Simulation summary

| formula | space group | system | functional | magnetic moment [μB/atom] |
|---|---|---|---|---|
| KCoCl3 | P63/mmc | (10-10) surface, 17.7 Å film | HSE06 | 0.60 |